First-principles data

Q: What does r2SCAN give for an unsupported nanowire of diameter 0.48 nm with its axis along [110], made of osmium monosilicide (OsSi) (Pm-3m) (6 atoms per repeat, as Os3Si3, 300 K, current along the wire) (remark: not checked against measurements; partly reconstructed from the ideal cut; another spin state competes)?
A: The ballistic conductance G with a rigid -0.2 eV shift of the Fermi level is 1.26 G₀, the ballistic conductance G with a rigid -0.1 eV shift of the Fermi level is 1.62 G₀, the ballistic conductance G with a rigid +0.1 eV shift of the Fermi level is 1.07 G₀ and the ballistic conductance G with a rigid +0.2 eV shift of the Fermi level is 2.68 G₀.